Computed values

HSE06 on r2SCAN+rVV10 geometries run on Ti:ZrO2 in the antipolar Pbca phase, 6.25 cation% Ti, clamped to the polar phase's (001) plane at -2% biaxial strain, in its own lowest orientation, one quasi-random Zr30Ti2O64 cell (remark: not checked against measurements) finished: highest occupied level relative to that of the polar Pca2_1 film, aligned at the anions = -0.12 eV, ΔEC relative to the polar Pca21 film (aligned at the anions) = -0.23 eV
ωB97M-V//r2SCAN+rVV10 run on amorphous HfO2 with 6.7 OH per nm², reaction O-H* + Hf(OtBu)4 → O-Hf(OtBu)3* + tBuOH (Hf(OtBu)4 = tetrakis(tert-butoxo)hafnium) at a full inhibitor layer of bis(dimethylamino)dimethylsilane (bound by SiMe2(NMe2)2 + H* → SiC4H12N* + C2H7N; 1.7 per nm²), 1.19 nm² cell (remark: not checked against measurements; a higher saddle may lie on the way; a surface atom is drawn up, over an unknown barrier; an unconfirmed saddle; crowded by its periodic images; one patch of a glass that a learned potential made) finished: ETS − EIS, with the adsorbed state as initial state (IS) = 1.78 eV
PBEsol (partly with r2SCAN force constants) + T-matrix and Boltzmann transport run on 4H-silicon carbide in #186, Si-site Li (LiSi), 4H polytype, quasi-cubic (k) Si site, charge -3, no free-carrier scattering, 1e20 defects/cm³ (remark: the same calculation in r2SCAN missed its lab check on dopants that give free carriers) finished: average phonon-defect relaxation rate 1/τ at 2 THz, mass mismatch only = 0.044 ns⁻¹, average phonon-defect relaxation rate 1/τ at 3 THz, mass mismatch only = 0.22 ns⁻¹, average phonon-defect relaxation rate 1/τ at 4 THz, mass mismatch only = 0.67 ns⁻¹, average phonon-defect relaxation rate 1/τ at 6 THz, mass mismatch only = 3.1 ns⁻¹, average phonon-defect relaxation rate 1/τ at 8 THz, mass mismatch only = 13 ns⁻¹, average phonon-defect relaxation rate 1/τ at 12 THz, mass mismatch only = 74 ns⁻¹
RPBE//rev-vdW-DF2 run on Zn(N(CH3)2) adsorbed on Mo(110) (remark: the same calculation in rev-vdW-DF2 missed its lab check) finished: E_f (vs. Zn(s), CH4(g), NH3(g), H2(g)) = 1.84 eV
RPBE//PBE0-D3(BJ) run on gas-phase reaction HfCpCl3 → HfCl3 + Cp (remark: not checked against measurements) finished: heat of reaction, ΔH, at 298 K = 351.9 kJ mol⁻¹
scalar-relativistic r2SCAN run on an isolated pair of neutral Br and Lu atoms, lowest electronic state found, classical scattering by the repulsive part of the potential, Lu striking Br at rest, by laboratory energy (remark: not checked against measurements) finished: −(1/N)(dE/dx)_n at E = 319 eV = 674 eV Å², −(1/N)(dE/dx)_n at E = 957 eV = 1270 eV Å², −(1/N)(dE/dx)_n at E = 3190 eV = 2370 eV Å², −(1/N)(dE/dx)_n at E = 9569 eV = 3970 eV Å²
r2SCAN meta-GGA run on amorphous oxide with a metal composition of In:Ga:Zn = 5:1:3, O atom (bonded to 2 In and 1 Ga at 1.93 to 2.22 Å), defect-free, quenched sample 3 (remark: such values missed their lab check; a learned potential made the glass) finished: NQCC C_Q for ¹⁷O = -3.38 MHz, asymmetry ηQ of the quadrupole coupling tensor = 0.37
PBE0-D3(BJ)//ωB97X-D3(BJ) run on gaseous SnMe2I2, name: diiododimethyltin (remark: not checked against measurements) finished: vertical IP = 8.87 eV, adiabatic ionization energy (AIE) including structural rearrangement of the cation = 8.51 eV, adiabatic electron affinity = 1.56 eV
HSE06 on r2SCAN geometries run on non-crystalline In-Ga oxide of metal composition In:Ga = 1:1, Ga atom (bonded to 5 O; 3.06 Å from the defect) at an O vacancy holding one H (charge +1; as H on metal; the missing O was bonded to 3 In and 1 Ga; nearest metals Ga at 1.9 Å, In at 2.2 Å, In at 2.5 Å, In at 2.8 Å and In at 3.2 Å) (remark: such values missed their lab check; a learned potential made the glass) finished: ⁷¹Ga C_Q = 17.4 MHz
rev-vdW-DF2 run on the reaction WO2F* → WOF* + O* on W(110) (remark: this method puts whole depositions too far uphill) finished: reaction energy at infinite separation of the adsorbed species = -0.70 eV
r2SCAN+rVV10 run on bare Ge(100) p(2×2) surface with tilted dimers, C atom (bonded to 3 H and C) of intact adsorbed EtOH, coverage 0.78 per nm² finished: length of the C–H bond = 1.09 angstrom, bond length d(C-C) = 1.50 angstrom, height z (z = 0 at the top heavy atom of the adsorbate-free surface) = 2.7 angstrom
RPBE//rev-vdW-DF2 run on the reaction star-C4* → CCC* + C* on Ni/Si-terminated NiSi(111), star-C4: three bare carbon atoms around a fourth (remark: the surface itself rearranges) finished: forward barrier Ea,fwd, referenced to the adsorbed reactant = 1.41 eV